DFT results

Formula & Space group & Case & Theory & Remark & Result \\
\hline
rhombohedral In$_{4}$Te$_{2}$SeS & R3m & Si replacing In ($\mathrm{Si_{In}}$) (site 1 of 4), 1 in 16 & vdW-DF3-opt2 & doubtful: it includes the strain energy of another functional's geometry & substitution energy 1.4 eV \\
Ca2Pt3InGa4 & P-4m2 & neutral Ga vacancy (site 3 of 3), 30-atom cell, from the pure elements & HSE & doubtful: it includes the strain energy of another functional's geometry & energy of formation 0.5 eV \\
triclinic Li$_{2}$TlMnBr$_{6}$ & P$\bar{1}$ & - & PET-OMat-S (machine-learned potential) & - & G$_{Hill}$ 6.09 GPa; E$_{VRH}$ 15.79 GPa; Poisson's ratio from the Hill-averaged bulk and shear moduli 0.297; v$_{L}$ (polycrystal) 2.286 km s⁻¹; aggregate shear-wave velocity V$_{S}$ 1.228 km s⁻¹; Debye temperature from elastic wave velocities 130.0 K \\
CaAg2S2 & P-3m1 & (11-20) surface, 4.1 Å film & GW (G₀W₀@r²SCAN) & - & calculated smallest direct gap 3.085 eV \\